First-principles data

Pt5NiSi3 (Amm2); PET-OMat-S (machine-learned potential) (remark: without LO-TO splitting); highest-frequency Γ mode without LO–TO splitting: 401 cm^-1
hafnium tin sulfide (HfSnS4) (#156), +3% uniaxial strain along [1-100]; rVV10 (remark: without LO-TO splitting); highest-frequency Γ mode without LO–TO splitting: 327 cm^-1
ordered GaP0.5As0.5 (#156), +2.25% shear strain between [11-20] and [1-100]; r2SCAN (remark: without LO-TO splitting); highest-frequency Γ mode without LO–TO splitting: 380 cm^-1
Mn3Pb (Fm-3m); HISS (remark: not the ground state; without LO-TO splitting); highest-frequency Γ mode without LO–TO splitting: 156 cm^-1